Calculated properties

revPBE predicts that the (11-20) face of trigonal LuCoTeSe (P3m1) (3.7 Å thick film) has a density of states within about 0.2 eV of the Fermi level of 1.079 states/eV per atom.
PBE+D3(BJ) predicts that monoclinic WReS2Te2 (Pm) has a density of states within about 0.4 eV of the Fermi level of 0.436 states/eV per atom, a spin polarisation near the Fermi level of 4.00 % and a largest spin moment on one atom of 0.215 μB.
PBE0 predicts that a Se_Sn^0 center in trigonal TiSnS3Se (P3m1) (24-atom supercell) has a calculated widest gap near the Fermi level of 1.275 eV and a calculated gap between filled and empty levels of 1.275 eV.
HSE06@PBE gives the (11-20) surface of Sr2CaF6 (P-3m1) (7.9 Å film) a calculated band gap of 7.6 eV.
PBE+D3(BJ) gives a Se_W^0 center in 2H-WSe2 (24-atom supercell) a mean outward shift of the defect site's first shell of neighbours of 0.077 Å and a largest shift of a host atom of 0.151 Å.
r²SCAN predicts that a V_Cu^0 center in tetragonal TiNbCuAl5 (P4/mmm) (32-atom supercell) has a density of states within about 0.4 eV of the Fermi level of 0.634 states/eV per atom.
PBEsol predicts that the (010) face of MnP-type PdGe (Pnma) (7.1 Å thick film) has a density of states within about 0.4 eV of the Fermi level of 0.434 states/eV per atom.
SevenNet-0 (machine-learned potential) gives orthorhombic InAl2N3 (Cmc2_1) a formation energy of -0.9 eV/atom.